{"formula": "SrGeF", "sg": "R-3m", "xc": "DFT-r2SCAN", "11 component of the elastic stiffness tensor in Voigt notation [GPa]": 115, "12 component of the elastic stiffness tensor in Voigt notation [GPa]": 39.5, "13 component of the elastic stiffness tensor in Voigt notation [GPa]": 33.3, "33 component of the elastic stiffness tensor in Voigt notation [GPa]": 101, "44 component of the elastic stiffness tensor in Voigt notation [GPa]": 41.4, "14 component of the elastic stiffness tensor in Voigt notation [GPa]": 8.9}
{"formula": "Heusler Co2TiSn", "sg": "Fm-3m", "xc": "DFT-r2SCAN", "absolute value of the spin moment μ_S at the Co site (SOC included) [μB]": 1.25, "absolute value of the spin moment μ_S at the Ti site (SOC included) [μB]": 0.23, "net spin moment with SOC [μB per formula unit]": 2.00}
{"formula": "CsIn2PuI6", "sg": "P1", "xc": "r²SCAN+U", "absolute value of the spin moment μ_S at the Pu site (SOC included) [μB]": 4.77, "net spin moment with SOC [μB per formula unit]": 4.87}
{"formula": "MgCuAgAu", "sg": "F-43m", "xc": "DFT-r2SCAN", "number of electrons in occupied 3d states per Cu atom": 9.8, "band center ε_3d − E_F of occupied Cu states [eV]": -2.53, "number of electrons in occupied 4d states per Ag atom": 9.9, "band center ε_4d − E_F of occupied Ag states [eV]": -5.29, "number of electrons in occupied 5d states per Au atom": 9.8, "band center ε_5d − E_F of occupied Au states [eV]": -5.03}
{"formula": "YHfIrO6", "sg": "P-31c", "xc": "r²SCAN shifted to the HSE06 gap", "refractive index n (λ → ∞)": 2.67, "ε_∞": 7.14, "index of refraction at 589 nm": 1.63, "long-wavelength refractive-index anisotropy": 0.726, "birefringence at 589 nm": 2.035, "direct-transition absorption onset at α = 1 × 10⁴ cm⁻¹ [eV]": 1.53}
{"formula": "K2U2PuSe6", "sg": "C2/m", "xc": "r²SCAN+rVV10", "number of electrons in occupied 5f states per Pu atom": 5.3, "band center ε_5f − E_VBM of occupied Pu states [eV]": -1.17, "number of electrons in occupied 4p states per Se atom": 4.6, "band center ε_4p − E_VBM of occupied Se states [eV]": -2.96}
{"formula": "Y6InSe3S2", "sg": "C2/m", "xc": "DFT-r2SCAN", "band center ε_4p − E_F of occupied Se states [eV]": -4.87, "number of electrons in occupied 3p states per S atom": 4.6, "band center ε_3p − E_F of occupied S states [eV]": -5.49}
{"formula": "Y3RhAu2Zn3", "sg": "P-62m", "xc": "DFT-r2SCAN", "number of electrons in occupied 3d states per Zn atom": 10, "band center ε_3d − E_F of occupied Zn states [eV]": -7.29}